Computed values

Calculations on 2H-silicon carbide (started as wurtzite) with DFT (r2SCAN) (remark: doubtful: it includes the strain energy of another functional's geometry) yield a total energy with respect to the R3m structure of 3.98 meV/atom.